Calculated properties

We ran DFT (r2SCAN) on Fe₂CoRh (P4/mmm) and found that its ΔE_f is -0.22 eV per atom.